{"compound": "NaBeN", "space_group": "P63/mmc", "method": "HSE06", "calculated Eg [eV]": 2.3}
{"compound": "EuIr2Ge2", "space_group": "I4/mmm", "method": "r2SCAN", "calculated Eg [eV]": 0.0}